Computed values

[r²SCAN] double perovskite strontium aluminum niobate: cell volume per atom = 11.8 A^3/atom
[HSE06] Ti3C2As (space group P6_3/mmc), (10-10) in-plane biaxial strain of -2%: cell volume per atom = 11.7 A^3/atom